First-principles data

[GGA-PBEsol] Ta4BC in P4/mbm: density of states within about 0.4 eV of the Fermi level = 0.453 states/eV per atom, shear modulus (Hill average) = 172.7 GPa, Young's modulus (Hill average) = 428.1 GPa, elastic constant C11 = 547.1 GPa, elastic constant C12 = 120.6 GPa, elastic constant C13 = 170.0 GPa
[mBEEF] TaO2 in I41/a, +4.5% shear strain between [110] and [001]: mean electron mass = 1.45 electron masses
[r²SCAN] Na2H4InO4Br in P4/nmm: energy of formation = -1.45 eV per atom
[SOGGA11-X] ilmenite-type ZnGeO3 in R-3: calculated smallest direct gap = 6.776 eV